RPBE//rev-vdW-DF2 run on Al(EtCp)I adsorbed on Al/Ni-terminated NiAl(110) (remark: the same calculation in rev-vdW-DF2 missed its lab check; some starts fell apart, so it may be short-lived) finished: reaction energy to form it from solid aluminum and gaseous CH4, HI and H2 = 6.64 eV
HSE06 run on interstitial O in amorphous In-Ga oxide (In:Ga = 1:2), at a site where it rests at charge 0 as a peroxide ion, with O bonded to Ga at 1.95 Å, In at 2.25 Å, and O bonded to Ga at 1.97 Å, In at 2.30 Å, Fermi level at the conduction band minimum, against ½O2 (remark: a learned potential made the glass; not checked against measurements, and a related check on crystals missed; a single hole may be bound too weakly; one site in one model; includes a lasting rearrangement of the glass; a lower form of another sort isn't counted) finished: formation energy at charge -1 = 0.26 eV
HSE06 (relaxed in HSE06) run on substitutional F at the O site in a-InGaZnO with In:Ga:Zn = 1:1:2, O site with Ga–O = 1.83 Å and Zn–O = 1.95, 1.97, 2.05 Å before defect formation, E_F = E_CBM, chemical potentials from ½F2 and ½O2 (remark: a learned potential made the glass; not checked against measurements; one site in one model) finished: formation energy at charge +1 = -0.31 eV
r2SCAN+rVV10//rev-vdW-DF2 run on Ti(CH3)2Cp adsorbed on Si-terminated C54-TiSi2(111) (remark: the same calculation in rev-vdW-DF2 missed its lab check; some starts fell apart, so it may be short-lived) finished: formation energy, ΔE_form, using solid Ti, CH4 gas and H2 gas as references = 6.03 eV
rev-vdW-DF2 run on SiH3 adsorbed on Ni/Si-terminated NiSi(111) precovered with 1.9 (Cp) per nm², 1.54 nm² cell (remark: this method missed its lab check on clean surfaces) finished: formation energy ΔE_f with respect to gaseous SiH4 and H2 = -0.90 eV
r2SCAN+rVV10//rev-vdW-DF2 run on CH3C(C)CHCC adsorbate on Ru(0001) (remark: the same calculation in rev-vdW-DF2 missed its lab check) finished: formation energy ΔE_f with respect to gaseous CH4 and H2 = 6.09 eV
RPBE//rev-vdW-DF2 run on cyclo[CH(SiCl2)CHCHCHCH](ads) on Si-terminated MoSi2(10-11) (hexagonal phase) (remark: the same calculation in rev-vdW-DF2 missed its lab check; some starts fell apart, so it may be short-lived) finished: formation energy with HCl(g), SiH4(g), CH4(g) and H2(g) as reference species = 4.84 eV
HSE06 run on oxygen vacancy containing a single hydrogen atom, low-density amorphous InGaZnO4, 5.53 g/cc, local environment 3 In + 1 Ga, mean of 3 sites, E_F at the CB minimum, energy references ½O2 and ½H2 (remark: a learned potential made the glass; not checked against measurements) finished: formation energy at charge +1 = 3.18 eV